Simulation summary

Crystal  Case  Theory  Remark  Result
bare ZrN(100)  ordered monolayer of the carboxylic acid C11H5F17O2 (R-COOH → RCOO* + ½ H2, R = 1H,1H,2H,2H-perfluorodecyl), 3.18 molecules per nm², 2 per cell  r2SCAN+rVV10 on rev-vdW-DF2 geometries  this kind of calculation missed its lab check; such changes were mostly too negative  change in work function on coating 1.23 eV
homogeneous gas-phase protolytic reaction between SiCl(CH3)2(OCH3) and CH3OH producing SiCl(CH3)(OCH3)2 and CH4  -  PW6B95-D3(BJ)//ωB97X-D3(BJ)  the same calculation in ωB97M-V missed its lab check on activation energies  activation enthalpy at 298 K (from separated reactants, singlet path) 152.7 kJ/mol
one H2S molecule on freestanding 1H-MoS2 monolayer with a one-ring vacancy cluster of three Mo and three S atomic columns  -  RPBE-D3(0) on r2SCAN+rVV10 geometries  r2SCAN+rVV10 missed its lab check on the few such cases measured; the empty sheet may be in a higher spin state; one such state, which may not be the lowest  energy relative to the free gas (dissociated and chemisorbed) -2.00 eV
prereaction complex for gas-phase formation of Ti(HCOO)(CH3)Cl2 and HCl from Ti(CH3)Cl3 and HCOOH by protonolysis  2S+1 = 1  ωB97X-D3(BJ)  -  H-Cl distance (bond that the reaction forms) 2.06 Å; H-Cl Mayer bond order (bond that the reaction forms) 0.16
gas-phase ligand exchange SnCl2 + Si(CH3)3(N(CH3)2) → Sn(N(CH3)2)Cl + SiCl(CH3)3  -  r2SCAN-D4//ωB97X-D3(BJ)  not checked against measurements  activation enthalpy at 298 K (from separated reactants, singlet path) 48.0 kJ/mol
amorphous Si3N4 with surface densities of 4.3 F per nm² and 4.3 NH per nm²  Cl atom (bonded to Al; one of 3 alike) of intact adsorbed AlCl3, adsorbed at a surface density of 0.86 × 10¹⁴ per cm²  r2SCAN ΔSCF on r2SCAN+rVV10 geometries  not checked against measurements; one small patch, and a learned potential made the glass; the surface is metastable, as it has a lower form  core-level Cl 2p3/2 binding-energy shift (relative to Cl bonded to Al in gaseous AlCl3) -2.72 eV; initial-state part of the Cl 2p3/2 shift (relative to Cl bonded to Al in gaseous AlCl3) -1.62 eV; final-state (screening) part of the Cl 2p3/2 shift (relative to Cl bonded to Al in gaseous AlCl3) -1.10 eV
amorphous Ga-Zn oxide (Ga:Zn = 5:1)  O atom (bonded to 2 Ga and 1 Zn at 1.83 to 1.91 Å), defect-free, quenched sample 3  DFT (r2SCAN)  such values missed their lab check; a learned potential made the glass  quadrupole coupling C_Q of ¹⁷O 4.51 MHz; field-gradient asymmetry η 0.38
the aqueous reaction CH3C(O)OOH + SiF3(SiF3) → CH3COOH + SiF3(OSiF3)  undissociated molecules at 1 mol/L in pure water, no explicit solvent  PBE0-D3(BJ)/SMD//B3LYP-D4  checked against only a few measurements  Gibbs energy of reaction at 25 °C -562.0 kJ/mol